formula, space group, case, functional, electronic density of states near the Fermi level (within about 0.4 eV) [states/eV per atom]
Pt2Ni12Si7, P-6, "neutral Si vacancy (site 1 of 3), 42-atom cell", PBEsol, 0.548
Sr2Pt4NiGe3, "P-4m2, #115", -, vdW-DF, 0.704
Ag12InSn3, "P4/mmm, #123", -, TM, 0.328
CaInB2O6, "R-3, #148", -, PBEsol, 0.474